Computed values

Compound & Space group & Functional & Remark & Debye temperature (elastic) [K] \\
\hline
Bi2ZnK2Rb2 & R-3m, rhombohedral & N12 & - & 105.0 \\
NiLi2Sr & Cmcm, orthorhombic & r²SCAN & - & 258.2 \\
Cs2MnBr4 & I4/mmm & r²SCAN & not the ground state & 131.7 \\
Al4CuNiCo2 & Pmm2, orthorhombic & GGA-PBEsol & - & 563.0 \\
Zn2Pd3NiCa4 & C2, monoclinic & r²SCAN & - & 278.1 \\
NiIr & I41/amd, tetragonal & r²SCAN & - & 420.5 \\
NaRuS2 & P-3m1 & GGA-PBEsol & - & 337.2 \\
ordered Ba0.5Sr0.5Cd & R3m, rhombohedral & GGA-PBEsol & - & 130.6 \\